Within DFT (r2SCAN), CaIrZn<sub>2</sub> (Cmcm) is found to have a theoretical band-gap energy of 0.00 eV.

the (1 1 0) Ca<sub>3</sub>Al<sub>2</sub>Ge<sub>4</sub> surface (C2/m) (7.7 Å film) was studied in DFT (r2SCAN), where its theoretical band-gap energy equals 0.00 eV.

KLaCdF<sub>6</sub> (P-6) was studied in HLE16 (remark: doubtful), where its theoretical band-gap energy equals 3.05 eV.

Experimentally, bulk RhSn2 (C16, I4/mcm) has a band gap of 0 eV (a metal, no gap). Within HISS, the (1 0 1) RhSn<sub>2</sub> surface (I4/mcm) (6.4 Å film) is found to have a theoretical band-gap energy of 0.00 eV.